## low-density a-InGaZnO4 (ρ = 5.24 g/cm³), In atom (bonded to 5 O; 3.97 Å from the defect) at an O vacancy (charge +2; the missing O was bonded to 2 Ga and 1 Zn; nearest metals Ga at 2.3 Å, Ga at 2.8 Å, Zn at 3.4 Å and In at 4.0 Å)
r²SCAN results
remark: such values missed their lab check, which had only other elements; a learned potential made the glass
¹¹⁵In quadrupole coupling C_Q (eQV_zz/h): 156 MHz
η (EFG): 0.56